Calculated properties

| Formula | Symmetry | Method | Remark | Hole effective mass (harmonic mean over directions) [mₑ] |
|---|---|---|---|---|
| CaGe2O5 | Pbam | PBEsol | doubtful | 3.724 |
| CaAg2SnS4 | #121 | optB88-vdW | - | 0.550 |
| Cs2SrZn2Se4 | C2/m | WC | doubtful | 0.676 |
| Sr2ScBiO6 | #148 | SOGGA | doubtful | 2.628 |